Simulation summary

β-BiI in C2/m, started as C2/m (form 1); PBE+D3(BJ); E_f: -0.50 eV per atom; vs expt.: formation enthalpy = -13.33 kcal/mol (298 K)
rhombohedral MgCdSiGeO6 in R3; revPBE (remark: doubtful: it includes the strain energy of another functional's geometry); E_f: -1.70 eV per atom
orthorhombic CoPtGeSi in Pmn2_1; AM05 (remark: doubtful: it includes the strain energy of another functional's geometry); E_f: -0.55 eV per atom
AgFeO2 in C2/m; DFT (PBEsol); E_f: -0.82 eV per atom
triclinic Ni3Ga4B3O15 in P1; PBE+U; E_f: -1.89 eV per atom
rhombohedral LiNbO3 in R3c; vdW-DF-cx (remark: doubtful: it includes the strain energy of another functional's geometry); E_f: -2.76 eV per atom; vs expt.: formation enthalpy = -1365.2 kJ/mol (hexagonal, 298 K)
trigonal PbSi3Ge4 in P3m1; PET-OMAD-S (machine-learned potential); E_f: 0.16 eV per atom
hexagonal LaAs in P6_3/mmc, wurtzite-type initial configuration; PBE+D3; E_f: -1.32 eV per atom; vs expt.: LaAs (NaCl structure, Fm-3m): formation enthalpy = -73 kcal/mol